crystal; space group; system; method; remark; result
orthorhombic MnCr2B4; #71; -; PBEsol+DMFT; -; "largest lasting moment of a d shell in the paramagnet 1.072 μB; largest instantaneous moment of a d shell 2.133 μB; mass enhancement of the quasiparticles 2.139"
monoclinic Mg2Cd2S3Se; #8; neutral vacancy on the Mg sublattice (next to 4 S), periodic cell with 32 atoms; HSE06; -; "theoretical widest gap near the Fermi level 1.893 eV; theoretical gap between filled and empty levels 0.130 eV; net spin moment of the cell 2 μB; largest spin moment on one atom 0.389 μB"
triclinic As14Be2Te19; #1; closely spaced impurity pair; LDA; doubtful: it includes the strain energy of another functional's geometry; interaction energy of the pair (negative for attraction) -0.343 eV
rhombohedral PdGaO2; #166; (10-10) slab, 8.4-Å-thick slab; r2SCAN; -; density of states within about 0.2 eV of the Fermi level 0.319 states/eV per atom
monoclinic BaSrPtO3; #12; -; MACE-MPA-0 (machine-learned potential); -; bulk modulus 90 GPa
trigonal actinium sesquioxide; #164; neutral vacancy on the O sublattice (4-fold site), 30-atom supercell, Ac-rich conditions; HSE06; doubtful: it includes the strain energy of another functional's geometry; formation energy 0.9 eV
YZn2Ga; -; (10-10)-oriented film, around 7 Å in thickness, indices relative to the ordered structure's axes, outermost Y exchanged for La; HSE06; -; work function 2.6 eV
3R-calcium digermanide; -; (11-20) slab, 7.9-Å-thick slab; PBEsol; -; surface energy 1.0 J/m²
Mg15PdC8; F-43m; -; PBEsol+SOC; doubtful; largest spin moment on one atom 0.048 μB
ScMoO2; R-3m; (10-10) surface, 8.7 Å film; PBEsol; doubtful: the cells may differ in a second way, such as a distortion that only some of them made, so their differences needn't come from the stated change; density of states within about 0.2 eV of the Fermi level 0.444 states/eV per atom
orthorhombic TiVO4; #51; (110) slab, 5.3-Å-thick slab; r2SCAN; -; electron affinity 5.1 eV
IrNi2; I4/mmm; Pt substituting for Ir, 20% Pt; HSE06; doubtful; "net spin moment of the cell 14.49 μB; largest spin moment on one atom 1.117 μB"
UPb2TeO8; P21/c; neutral O vacancy (site 3 of 4), 24-atom cell; B3PW91; -; "net spin moment of the cell 2 μB; largest spin moment on one atom 1.503 μB"
GaSH; P1; As substituting for S (site 1 of 2), 1 in 8; LDA; doubtful: it includes the strain energy of another functional's geometry; substitution energy 2.3 eV
Mg2Cd3S2Se3; Cm; Ag substituting for Mg (next to 1 S and 3 Se), 1 in 6; HSE06; -; "theoretical widest gap near the Fermi level 1.952 eV; theoretical gap between filled and empty levels 0.000 eV"
trigonal Nb2CuCS2; #156; neutral interstitial S, 24-atom supercell, referenced to the pure elements; HSE06; doubtful: it includes the strain energy of another functional's geometry; formation energy 2.9 eV
orthorhombic Pd2Au3In8; #65; (100) slab, 9.2-Å-thick slab; N12; -; density of states within about 0.2 eV of the Fermi level 0.421 states/eV per atom
titanium(IV) oxide-II; #60; Ba replacing Ti, 1/16 substitution; LDA; doubtful: it includes the strain energy of another functional's geometry; substitution energy 6.2 eV
orthorhombic ordered PtGe0.5Sn0.5; #59; neutral vacancy on the Pt sublattice, periodic cell with 32 atoms; r²SCAN+SOC; -; density of states within about 0.4 eV of the Fermi level 0.373 states/eV per atom
orthorhombic CaYRhGa; #38; (010) slab, 4.0-Å-thick slab; BEEF-vdW; doubtful: it includes the strain energy of another functional's geometry; surface energy 0.9 J/m²
orthorhombic Cs2Na4CuAgO4; #65; -; PBEsol+U; -; mean electron effective mass 0.50 electron masses
cubic Sc2Ir6B; #225; Nb replacing Sc, 1/8 substitution; PBEsol; -; substitution energy 0.1 eV
triclinic ordered GeS0.375Se0.625; #1; neutral S-on-Se antisite defect (site 3 of 4), periodic cell with 32 atoms; PBE0; -; "theoretical widest gap near the Fermi level 2.278 eV; theoretical gap between filled and empty levels 2.278 eV"
monoclinic BeTlBr3; #12; -; r2SCAN; -; formation energy -1.2 eV per atom